Calculated properties

crystal  symmetry  functional  real part of the dielectric constant at a wavelength of 633 nm  imaginary permittivity ε″ at 633 nm
trigonal N₂Ti₃  P3̄m1  r2SCAN  -4.8  25
Y2Cu4Ga3Ge  P-4m2  r2SCAN  -8.3  13
hexagonal Be₄Ni₂Si  P6₃mc  r2SCAN  6.1  29
YV6Sn2Ge4  P6/mmm  r2SCAN  0.62  20
monoclinic Au₅Mg₂  C2/c  r2SCAN  -20  10
monoclinic Ir₃Ru₃W₂  Pm  r2SCAN  18  36
orthorhombic Eu₃GaP₃  Cmce  r2SCAN+rVV10  8.6  5.1
MnNi3  C2/m  r2SCAN  -5.4  20
Ta3NiB3  Cmcm  r2SCAN  5.5  20
tetragonal Ga₂PtY₅  I4/mcm  r2SCAN  -5.5  15
YAgGe2  P4/mmm  r2SCAN  -13  17
hexagonal BHf₂Sn  P6₃/mmc  r2SCAN  3.5  18